Simulation summary

When PdBe5 (space group F-43m) is calculated with r2SCAN, the shear modulus of elasticity is 142 GPa, the Young's modulus of elasticity is 325 GPa, the ν is 0.14, the ρ is 4.72 g/cm^3, the inverse volume compressibility is 152 GPa and the universal anisotropic index is 0.02. Measurements on PdBe5 (phase not stated) find a density of 4.67 g/cm³ (X-ray density).

We ran r2SCAN on AlMoSbO6 (space group P-31c) and found that its average QTAIM charge of Al is 2.59 e, its average QTAIM charge of Mo is 2.40 e, its average QTAIM charge of Sb is 3.04 e and its average QTAIM charge of O is -1.34 e.

We ran r2SCAN on BaSrMgSi2O7 (space group P2_1) and found that its effective mass of electrons is 0.47 m₀.

We ran r²SCAN+rVV10 on SrBi3 (space group C2/m) and found that its Bi–Bi nearest-neighbor distance is 2.99 angstrom and its nearest-neighbour Sr–Bi distance is 3.44 angstrom.

We ran r²SCAN+U on BaFeF4 (space group Cmc2_1) and found that its effective mass of electrons is 1.00 m₀.

When Gd2GaGe (space group Amm2) is calculated with r2SCAN, the ε′(633 nm) is 9.5 and the dielectric loss factor ε″ at 633 nm wavelength is 16.

We ran r2SCAN on YZrAl2 (space group Pmmm) and found that its bulk resistivity times mean free path along the axis where the product is largest is 22.7 ×10⁻¹⁶ Ω m².

When CrCo7 (space group P-6m2) is calculated with r2SCAN, the C11 is 339 GPa, the C12 is 166 GPa, the C13 is 100 GPa, the C33 is 379 GPa and the C44 is 101 GPa.

We ran r2SCAN on Mg2Zn2Sn (space group Cmmm) and found that its average QTAIM charge of Mg is 1.54 e, its average QTAIM charge of Zn is -0.87 e and its average QTAIM charge of Sn is -1.33 e.

When MgPd5Bi (space group P4/mmm) is calculated with r2SCAN, the absolute value of eQV_zz/h at the bismuth nucleus is 230 MHz and the highest Bi NQR frequency is 38.3 MHz.

We ran r²SCAN+rVV10 shifted to the HSE06 gap on MnTi2S6 (space group P-3m1) and found that its zero-frequency electronic refractive index is 3.79, its optical permittivity ε_opt is 14.3, its real part of the complex refractive index at 589 nm is 4.67, its optical birefringence (λ → ∞) is 0.855, its optical anisotropy Δn (589 nm) is 1.406 and its direct optical absorption onset E_onset at 1 μm⁻¹ is 1.10 eV.

When C13H14N2O2 (space group P-1) is calculated with r²SCAN+rVV10 shifted to the HSE06 gap, the calculated onset energy in excess of the band gap E_g is 0.07 eV, the direct optical absorption onset E_onset at 10 μm⁻¹ is 2.66 eV, the 589 nm absorption coefficient due to k-conserving transitions is 0.00 per μm and the photovoltaic efficiency limit of a 0.5 μm film from direct optical transitions is 10.5 %.